Simulation summary

Sr2SeTe (R-3m) | r²SCAN | n_avg (long-wavelength limit, mean over directions): 2.248 | birefringence (ne − no): -0.007
Cs₂CaO₂ (cesium calcium oxide) (P3̄m1) | GGA-PBEsol | n_avg (long-wavelength limit, mean over directions): 2.226
lithium indate (LiInO₂) (P3m1) | GGA-PBEsol | n_avg (long-wavelength limit, mean over directions): 1.965 | birefringence (ne − no): -0.254
LuSi₂TaO₈ (I4̄m2) | GGA-PBEsol | n_avg (long-wavelength limit, mean over directions): 2.052 | birefringence (ne − no): 0.079
AlVO4 (Cmcm) | GGA-PBEsol | n_avg (long-wavelength limit, mean over directions): 2.035
ScGaAl₂N₄ (scandium gallium aluminum nitride) (P3m1) | GGA-PBEsol | n_avg (long-wavelength limit, mean over directions): 2.367 | birefringence (ne − no): -0.017